First-principles data

Compound, Space group, Method, N(E) within ~0.4 eV of EF [states/eV per atom]
orthorhombic MoW2Se9, #65, DFT-PBEsol, 0.776